DFT results

double perovskite NaCa₂IO₆, (001)-oriented surface, terminated by Ca over O, from the bulk band edges by DFT (r2SCAN) → ionization potential 4.82 eV
Sn₂GeF₈ [#12], (201̄)-oriented surface, terminated by F over F and 2 F, from the bulk band edges by r²SCAN+rVV10 → ionization potential 7.51 eV
dolomite-type CaSn(BO₃)₂, (0001)-oriented surface, terminated by half a plane of Ca over BO₃, from the bulk band edges by hybrid DFT (HSE06) → ionization potential 5.85 eV
In₄AsP₃ [#38], (001)-oriented surface, terminated by half a plane of In over AsP, from the bulk band edges by r²SCAN+rVV10 → ionization potential 4.82 eV
Cs₃AlAs₂ [#14], (101̄)-oriented surface, terminated by Cs over Cs and 2 Cs, from the bulk band edges by hybrid DFT (HSE06) → ionization potential 2.12 eV
SrBi2Nb2O9 [Cmc21], (110) surface, ending in O over O, Bi and NbO, from the bulk band edges by hybrid DFT (HSE06) → ionization potential 7.36 eV
Al₇BN₈ [#8], (010)-oriented surface, terminated by N over Al₄N₂, from the bulk band edges by DFT (r2SCAN) → ionization potential 5.64 eV
Ba2CaTe3 [P-3m1], (10-11) surface, ending in half a plane of Ca over Te, from the bulk band edges by r²SCAN+rVV10 → ionization potential 4.37 eV
cubic double perovskite Rb₂KBiF₆, (100)-oriented surface, terminated by KBiF₄ over F, from the bulk band edges by hybrid DFT (HSE06) → ionization potential 4.97 eV
caesium nitrate [#144], (112̄0)-oriented surface, terminated by 2 O over O and Cs₃N₂O, from the bulk band edges by DFT (r2SCAN) → ionization potential 6.26 eV
Sr₂Cu₂CoO₂S₂ [#139], (101)-oriented surface, terminated by half a plane of Sr over O, from the bulk band edges by DFT (r2SCAN) → ionization potential 2.50 eV
MgCd₂Te₃ [#9], (331̄)-oriented surface, terminated by MgCd₂Te₃ over MgCd₂Te₃, from the bulk band edges by r²SCAN+rVV10 → ionization potential 5.76 eV
Cd₄BeSe₅ [#82], (110)-oriented surface, terminated by half a plane of Se over Cd, from the bulk band edges by r²SCAN+rVV10 → ionization potential 5.62 eV
RhAsS [#29], (100)-oriented surface, terminated by AsS over 2 Rh, from the bulk band edges by hybrid DFT (HSE06) → ionization potential 6.00 eV
orthorhombic antiperovskite Ca₃SiO [#62], (100)-oriented surface, terminated by Ca over CaSiO, from the bulk band edges by DFT (r2SCAN) (remark: The ionisation energy lies outside the usual range, so it may be wrong) → ionization potential 1.71 eV
Rb₂HgSnTe₄ [#121], (101)-oriented surface, terminated by half a plane of RbSn over Te, from the bulk band edges by hybrid DFT (HSE06) → ionization potential 4.86 eV
MgCr₂Se₄ [#227], (100)-oriented surface, terminated by half a plane of Mg over 2 Se, from the bulk band edges by hybrid DFT (HSE06) → ionization potential 5.98 eV
Sr₃IrO₆ [#148], (112̄0)-oriented surface, terminated by O (out of SrO₂) over 2 Sr, from the bulk band edges by DFT (r2SCAN) → ionization potential 3.71 eV
C₁₂H₁₂Dy₂N₂O₁₆ [#2], (100)-oriented surface, terminated by H (out of CH) over H (out of HN), H, half a plane of O, N (out of HN), C, C, CHO (out of CH₂O) and 2 O, from the bulk band edges by hybrid DFT (HSE06) (remark: 4f levels left out) → ionization potential 6.61 eV
Eu3As2S8 [R-3c], (10-11) surface, ending in S over As, from the bulk band edges by hybrid DFT (HSE06) → ionization potential 5.57 eV
potassium barium orthophosphate [#62], (101)-oriented surface, terminated by 2 O over K, from the bulk band edges by hybrid DFT (HSE06) → ionization potential 6.68 eV
BaAg2MnV2O8 [P-3], (0001) surface, ending in half a plane of Ba over O, from the bulk band edges by r²SCAN+U → ionization potential 4.54 eV
Ca₂GaMoO₆ [#14], (001)-oriented surface, terminated by half a plane of Ca₂O₂ over 2 O, from the bulk band edges by hybrid DFT (HSE06) → ionization potential 3.05 eV
barium selenite [#11], (111̄)-oriented surface, terminated by O over SeO, from the bulk band edges by hybrid DFT (HSE06) → ionization potential 6.62 eV
InGeSbO6 [P42nm], (110) surface, ending in 2 O over O, from the bulk band edges by hybrid DFT (HSE06) → ionization potential 8.97 eV
Nd₂(C₂O₄)₃·6H₂O [#2], (11̄0)-oriented surface, terminated by H over half a plane of O₂H₂, H, H, half a plane of O, H, half a plane of O, NdOH (out of NdO₂H₂), O and CO₂, from the bulk band edges by hybrid DFT (HSE06) (remark: 4f levels left out) → ionization potential 6.82 eV
Sr₃P₁₄ [#14], (010)-oriented surface, terminated by half a plane of SrP₂ over P, from the bulk band edges by hybrid DFT (HSE06) → ionization potential 4.71 eV
1T-titanium disulphide, (0001)-oriented surface, terminated by S over Ti, from the bulk band edges by hybrid DFT (HSE06) → ionization potential 6.29 eV
tetrapotassium cadmium hexachloride [#167], (112̄0)-oriented surface, terminated by 2 K over 2 Cl, from the bulk band edges by r²SCAN+rVV10 → ionization potential 6.30 eV
K2ReOCl5 [Pnma], (100) surface, ending in half a plane of O2Cl2 over Re, 2 Cl, 2 K, Cl, 2 Cl, Cl, 2 K, 2 Cl, Re and O2Cl2, from the bulk band edges by hybrid DFT (HSE06) → ionization potential 6.44 eV
MgIn₂F₄ [#15], (010)-oriented surface, terminated by 2 In over 2 F and MgF₂, from the bulk band edges by hybrid DFT (HSE06) → ionization potential 4.45 eV
CoMnV₄O₁₂ [#1], (011̄)-oriented surface, terminated by 2 O over MnV₂O₂, from the bulk band edges by hybrid DFT (HSE06) → ionization potential 8.05 eV